DFT results

O interstitial near the m-HfO2(001)/a-SiO2 interface, 2.1 Å into the monoclinic HfO2 from interface 1, bonded to 1 O at charge +2, bonded to 1 Hf + 2 Si at charge -2 | HSE06 (remark: one site in one model; a metastable level; includes a wider rearrangement of the stack; the defect moves or rebonds away from this site; not converged with the cell's size; this method missed its lab check; includes rebonding) | vertical -1→-2 transition level above the VBM of monoclinic HfO2 3.88 eV | E(q = -2, geometry of q = -1) − E(q = -2, relaxed geometry) 1.92 eV | vertical -2→-1 transition level above the VBM of monoclinic HfO2 0.50 eV | E(q = -1, geometry of q = -2) − E(q = -1, relaxed geometry) 1.46 eV | mass-weighted displacement ΔQ between charge states -1 and -2 13.8 amu^½ Å